Crystal, Method, Total energy change from the initial state [eV]
"Si: the Si(001) surface with 1 B, 2 Cl and 3 Si added, structure dccd82", PBEsol, -0.14